Calculated properties

SevenNet-0 (machine-learned potential) predicts that In2ZnLaAl (I4mm) has an elastic stiffness constant C44 of 10.32 GPa, a VRH Poisson's ratio of 0.407, an aggregate compressional wave velocity VP of 3.245 km s⁻¹, a speed of sound (shear waves, polycrystal) of 1.285 km s⁻¹ and a θD from the mean sound velocity of 150.8 K.